Computed values

dmap adsorbed on Cu(111) (dmap: 1-dimethylamino-2-propoxide) was studied in rev-vdW-DF2, where its d(O_ads–Cu_surf), shortest equals 2.01 angstrom, its d(N_ads–Cu_surf), shortest equals 2.29 angstrom, its longest C-C bond length in the adsorbate equals 1.53 angstrom, its internal C-O bond length of the adsorbate equals 1.43 angstrom and its internal C-N bond length of the adsorbate equals 1.48 angstrom.